Simulation summary

Compound	Symmetry	Method	net spin moment [μB/atom]
orthorhombic GdTaO3	No. 38	r²SCAN	0.0
monoclinic B3ON2F	No. 8	r2SCAN+rVV10	0.0
orthorhombic V4SiC2	No. 63	r²SCAN	0.0
monoclinic LiCuAsP3	No. 4	r2SCAN+rVV10	0.0
Be2In2Al2SeS7	P1	r2SCAN+rVV10	0.0
rhombohedral AlSiSe	No. 166	r2SCAN+D4	0.0
rhombohedral Na2Sn2Br3Cl3	No. 146	r2SCAN+rVV10	0.0
hexagonal AgAu3Si4P4	No. 186	r²SCAN	0.0
monoclinic MnFeO3	No. 4	r2SCAN+U	0.3
orthorhombic ScNbB4	No. 71	r²SCAN	0.0
cubic WO2	No. 225	r2SCAN+U	0.7
MgMnV(BO3)2	Pnn2	r²SCAN	0.2
trigonal CuTe5	No. 164	rev-vdW-DF2	0.0
monoclinic PbBi4Ta2O11Te	No. 4	r²SCAN	0.0
orthorhombic La3ThSi8	No. 21	r²SCAN	0.0
trigonal Li2ZnIn4Se4S2	No. 164	r2SCAN+rVV10	0.0
hexagonal Mo2CrHg3B6P12	No. 189	HSE06	0.0
tetragonal ScTi4N5	No. 87	r²SCAN	0.0
orthorhombic Zr2VCo2	No. 71	revTPSS	0.0
orthorhombic CoPd2	No. 71	r²SCAN	0.9
trigonal K3NaSr3Mn12Ga4As14Te2	No. 164	r²SCAN	0.0
SrCaHgGe	P4/nmm	r2SCANh	0.0
rhombohedral Mn2Al2HfON4	No. 160	r²SCAN	0.0
monoclinic Nb2Tc2C3	No. 12	PBEsol	0.0